Simulation summary

Ti3Ni3GeSi2 [P-62m] by r2SCAN => average volume per atom 13.2 A^3/atom
orthorhombic PdNiPtSi2 [Pmc21] by r2SCAN => average volume per atom 13.2 A^3/atom